Calculated properties

[r2SCAN+rVV10] otherwise clean 2×2 reconstruction of the GaAs(111)A face, reaction AsH3(g) + Cl* → AsH2* + HCl(g) (exchange with a surface group; the molecule's H atom bonds to the surface group's Cl atom, and the rest of the molecule stays on the surface) at a surface Ga atom, a neighbouring As bears H, 1.66 nm² cell: zero-point energy correction to the activation energy from the adsorbed state = -0.10 eV, ΔZPE of the transition state relative to the separated reactants = -0.05 eV, ZPE contribution to the adsorption energy of the precursor state before reaction = 0.05 eV, change in zero-point energy from the separated reactants to the separated products = -0.03 eV
[PBE0-D3(BJ) on a saddle from the learned potential OrbMol-v2] the gas-phase ligand exchange Ir(EtCp)(cod) + AlH3 → IrH(cod) + AlH2(EtCp), cod: 1,5-cyclooctadiene (remark: not checked against measurements; DFT didn't confirm this saddle): E_el(TS) − E_el(separated reactants) for singlet step 2 of 2 = -81.2 kJ mol⁻¹
[optB88-vdW//rev-vdW-DF2] Cl loss from Ti(CH₃)Cl₃* to give Ti(CH₃)Cl₂* and Cl* on Si-terminated C49-TiSi₂(021) (a axis shortest, b axis longest) (remark: the same calculation in rev-vdW-DF2 missed its lab check; an adsorbed state has a lower form, perhaps behind a barrier; DFT didn't follow the whole path): transition-state energy relative to the adsorbed reactant = 0.14 eV
[PBEsol ΔSCF on HSE06 geometries] SiO₂-on-GaN heterostructure with (11̄00) substrate orientation, Ga atom (bonded to 1 O at 1.87 Å and 3 N at 1.92 to 2.07 Å; 2.8 Å from the defect's centre; 1.6 Å into the GaN from the interface) at an N vacancy with added 2 H (charge 0; spin moment 1 μB; 0.3 Å into the amorphous SiO2 from the interface) in a stack (remark: atoms' shifts narrowly missed their lab check; one small model of the interface; the mean of any spin-split line; atoms move off their sites; a lower structure may be missing): Ga 2p CLS vs. the mean BE in the defect-free GaN interior = 0.53 eV